HgZn3S4 (Pm); r²SCAN+D3(BJ); computed minimum direct band gap 1.611 eV
YAlN2 (P-4m2); DFT-r2SCAN; computed minimum direct band gap 2.747 eV